| Compound | Space group | System | Method | Result |
|---|---|---|---|---|
| Al2CuPt2 | P3m1, No. 156 | - | r2SCAN | resistivity at 300 K 15 μΩ cm |
| LaScGa2 | P4/mmm | - | HSE06 | lowest optical phonon at the zone centre (negative if imaginary) 85.78 cm⁻¹ |
| AlCuAg | P-6m2, No. 187 | - | r²SCAN+D3(BJ) | density of states within about 0.2 eV of the Fermi level 0.176 states/eV per atom; mean Fermi velocity 12.60 10⁵ m/s |
| AlBN2 | Cm, No. 8 | +1.5% (001) biaxial strain | HSE06 | calculated band gap 4.2 eV |